Computed values

Q: What does transition-state theory on optB88-vdW//r2SCAN+rVV10 (no better than guessing on published processes) give for the initial uptake of RuO4 after the inhibitor aniline (100 Pa; a full layer wherever it stays) on Cu(111) (bare) versus SiOCH, represented by methylated amorphous SiO₂ with 2.8 Si–CH₃ and 1.4 OH per nm² (precursor partial pressure 10 Pa) (remark: r2SCAN+rVV10 missed its lab check on sticking probabilities; first steps on ideal surfaces, not a film's selectivity; one patch of a glass that a learned potential made; the slab may have a lower form; this approach missed its lab check on selectivity; uptake on Cu(111) may be too low; uptake on SiOCH is rough)?
A: The base-10 logarithm of the uptake rate on Cu(111) relative to SiOCH at 150 °C is 12.0, the base-10 logarithm of the uptake rate on Cu(111) relative to SiOCH at 250 °C is 10.5 and the base-10 logarithm of the uptake rate on Cu(111) relative to SiOCH at 350 °C is 9.5.